First-principles data

At the PBEsol on HSE06 geometries level, a nearest-neighbor F_O–Hᵢ pair in zircon-type ZrSiO₄ (charge -1, spin 1/2, about C1 symmetry, nucleus: F with 1 Si at 1.96 Å, 1 H at 2.03 Å and 2 Zr at 2.25 to 2.30 Å, part of the defect, 2.3 Å from the atom with the most spin) shows a net spin on the atom (in its Voronoi cell) of 0.022 electrons.
According to PBEsol on HSE06 geometries, Al on Si's site next to Hf on Si's site in alpha-quartz SiO2 in P3221 (charge 0, spin 1/2, about C1 symmetry, nucleus: Hf with 4 O at 1.90 to 2.01 Å, part of the defect, 2.01 Å from the atom with the most spin) (remark: HSE06, which gave the structure, may spread the hole too far) has a net spin on the atom (in its Voronoi cell) of -0.002 electrons.
At the DD-PBE0 on HSE06 geometries level, a nearest-neighbor Al_Si–B_C pair in 4H-SiC (4H polytype, charge -1, spin 1/2, on the hexagonal site of Si and the quasi-cubic site of C, about Cs symmetry, nucleus: Si with 3 C at 1.89 to 1.90 Å and 1 B at 1.91 Å, 1.91 Å from the atom with the most spin) shows a net spin on the atom (in its Voronoi cell) of 0.013 electrons.
According to PBEsol on HSE06 geometries, La on Hf's site in HfSiO4 in I41/amd (charge 0, spin 1/2, about C1 symmetry, nucleus: La with 8 O at 2.30 to 2.48 Å, part of the defect, 4.85 Å from the atom with the most spin) (remark: the defect's images may have set the spin's place) has a net spin on the atom (in its Voronoi cell) of 0.007 electrons.
According to HSE06 hybrid DFT, a nearest-neighbor La_Hf–W_Hf pair in HfZrO₄ in Pc, No. 7 (polar orthorhombic phase, Hf and Zr in alternate (001) planes, charge -1, spin 1, about C1 symmetry, nucleus: Hf with 7 O at 2.04 to 2.24 Å, 3.48 Å from the atom with the most spin) has a net spin on the atom (in its Voronoi cell) of 0.004 electrons and a net d spin on the atom (in its PAW sphere) of 0.002 electrons.
According to r2SCAN on HSE06 geometries, a nearest-neighbor Be_C–Mg_C pair in C in Fd3̄m, No. 227 (charge +1, spin 1/2, about Cs symmetry, nucleus: C with 3 C at 1.48 to 1.52 Å and 1 Mg at 2.02 Å, with the most spin, mean of 2 alike) has a net spin on the atom (in its Voronoi cell) of 0.370 electrons.
According to DD-PBE0 on HSE06 geometries, Sc on Zr's site next to interstitial H in monoclinic ZrO2 in P21/c (charge -1, spin 1/2, about C1 symmetry, nucleus: Zr with 7 O at 2.09 to 2.26 Å, 3.35 Å from the atom with the most spin) (remark: this charge is never the stable one) has a net spin on the atom (in its Voronoi cell) of 0.135 electrons.
According to PBEsol on HSE06 geometries, the point defect In_P in InP (charge -1, spin 1/2, about Cs symmetry, nucleus: P with 4 In at 2.54 to 2.61 Å, 4.14 Å from the atom with the most spin, mean of 2 alike) has a net spin on the atom (in its Voronoi cell) of 0.047 electrons.